formula  space group  method  result  experimental value
lithium calcium uranium sulfide (Li₂Ca₂US₆)  C2/m  r2SCAN meta-GGA  electron DOS effective mass 29 m0; effective density of states in the conduction band at room temperature 3.9e+21 cm^-3; energy difference between the first and second conduction bands 0.32 eV; hole effective mass 2.1 m0; density of states effective mass of holes 2.8 m0; effective density of states for holes at room temperature 1.2e+20 cm^-3  -
rubidium copper hafnium selenide (RbCuHfSe₃)  P2₁/m  r²SCAN+rVV10  electron DOS effective mass 1.4 m0; effective density of states in the conduction band at room temperature 4.2e+19 cm^-3; energy difference between the first and second conduction bands 0.26 eV; hole effective mass 0.84 m0; density of states effective mass of holes 1.8 m0; effective density of states for holes at room temperature 6e+19 cm^-3  -
rock-salt PbSe  Fm-3m  HSE06 with spin–orbit coupling  electron DOS effective mass 0.14 m0; effective density of states in the conduction band at room temperature 1.3e+18 cm^-3; hole effective mass 0.072 m0; density of states effective mass of holes 0.15 m0; effective density of states for holes at room temperature 1.4e+18 cm^-3  hole mass 0.34 m_e (300 K)
cesium sodium thorium chloride (CsNaThCl₆)  P3̄1c  r²SCAN+rVV10  electron DOS effective mass 35 m0; effective density of states in the conduction band at room temperature 5.2e+21 cm^-3; energy difference between the first and second conduction bands 0.00 eV; hole effective mass 18 m0; density of states effective mass of holes 20 m0; effective density of states for holes at room temperature 2.3e+21 cm^-3  -
Mg2CrV3O11  P-1  r²SCAN+U  electron DOS effective mass 6.5 m0; effective density of states in the conduction band at room temperature 4.2e+20 cm^-3; spacing of the two lowest conduction bands in the spin channel of the CBM 0.01 eV; density of states effective mass of holes 20 m0; effective density of states for holes at room temperature 2.2e+21 cm^-3; energy separation to the next valence band of the same spin 0.00 eV  -
rubidium lanthanum neptunium telluride (Rb₂LaNpTe₄)  P2/m  r²SCAN+rVV10  electron DOS effective mass 1.2 m0; effective density of states in the conduction band at room temperature 3.3e+19 cm^-3; spacing of the two lowest conduction bands in the spin channel of the CBM 0.01 eV; hole effective mass 3.1 m0; density of states effective mass of holes 2.2 m0; effective density of states for holes at room temperature 8.2e+19 cm^-3  -
silver gold sulfide (Ag₃AuS₂)  R32  r2SCAN meta-GGA  electron DOS effective mass 1.3 m0; effective density of states in the conduction band at room temperature 3.7e+19 cm^-3; energy difference between the first and second conduction bands 0.36 eV; hole effective mass 0.90 m0; density of states effective mass of holes 1.6 m0; effective density of states for holes at room temperature 4.9e+19 cm^-3  -
KCsSiSe₃  C2/m  r²SCAN+rVV10  electron DOS effective mass 1.1 m0; effective density of states in the conduction band at room temperature 3e+19 cm^-3; energy difference between the first and second conduction bands 0.91 eV; hole effective mass 3.4 m0; density of states effective mass of holes 3.6 m0; effective density of states for holes at room temperature 1.7e+20 cm^-3  -
strontium zinc nickel oxide (Sr₃ZnNiO₆)  R3̄c  r²SCAN+U  electron DOS effective mass 22 m0; effective density of states in the conduction band at room temperature 2.6e+21 cm^-3; energy difference between the first and second conduction bands 0.00 eV; hole effective mass 2.8 m0; density of states effective mass of holes 8.4 m0; effective density of states for holes at room temperature 6.1e+20 cm^-3  -
Fr₂H₂Se  C2/c  r²SCAN+rVV10  electron DOS effective mass 1.1 m0; effective density of states in the conduction band at room temperature 3.1e+19 cm^-3; energy difference between the first and second conduction bands 0.48 eV; hole effective mass 2.3 m0; density of states effective mass of holes 5.8 m0; effective density of states for holes at room temperature 3.5e+20 cm^-3  -
sodium yttrium cobalt chloride (NaYCoCl₆)  P3̄1c  r²SCAN+U+rVV10  electron DOS effective mass 23 m0; effective density of states in the conduction band at room temperature 2.7e+21 cm^-3; spacing of the two lowest conduction bands in the spin channel of the CBM 0.71 eV; hole effective mass 18 m0; density of states effective mass of holes 18 m0; effective density of states for holes at room temperature 1.9e+21 cm^-3  -
BaEuCN₂Br₂  Cm  r2SCAN meta-GGA  electron DOS effective mass 0.31 m0; effective density of states in the conduction band at room temperature 4.4e+18 cm^-3; spacing of the two lowest conduction bands in the spin channel of the CBM 0.42 eV; energy separation to the opposite-spin conduction band minimum 0.21 eV; hole effective mass 45 m0; density of states effective mass of holes 16 m0  -